Computed values

An In atom (bonded to 5 O at 2.04 to 2.22 Å) in amorphous InGaZnO4 (cooled at 270 K/ps) (defect-free, quenched sample 1) was studied in r2SCAN with semicore states (remark: such values missed their lab check, which had only other elements; a learned potential made the glass), where its C_Q (e²qQ/h) of ¹¹⁵In equals -239 MHz.